Calculated properties

Q: What does optB86b-vdW give for ordered W$_{0.5}$Mo$_{0.5}$N (Pmm2) ((100) plane strained biaxially by -1%)?
A: The DOS near E$_{F}$ (about ±0.2 eV) is 0.525 states/eV per atom, the E$_{strain}$ is 4.927 meV/atom and the mean in-plane stress (negative in compression) is -7.755 GPa.